{"formula": "HCOOH* → HCO* + OH* on Mo(321) precovered with 10.8 F atoms/nm²", "case": "cell cross-section 1.11 nm^2", "xc": "harmonic transition-state theory on r²SCAN+rVV10//rev-vdW-DF2", "remark": "the same calculation in rev-vdW-DF2 missed its lab check on clean surfaces' barriers; any barrier to entering the layer is left out", "log10 of the unblocked reaction probability per gas-surface encounter at 300 °C (no blocking by the layer)": -1.3}
{"formula": "conversion of adsorbed CH3CH2OH to adsorbed CH3CH2O plus adsorbed hydrogen on Ru(0001) covered beforehand by 1.3 COD per nm²", "case": "1.59 nm² cell, cod: 1,5-cyclooctadiene", "xc": "harmonic transition-state theory on RPBE//rev-vdW-DF2", "remark": "any barrier to entering the layer is left out", "log10 of the unblocked reaction probability per gas-surface encounter at 300 °C (no blocking by the layer)": -10.3}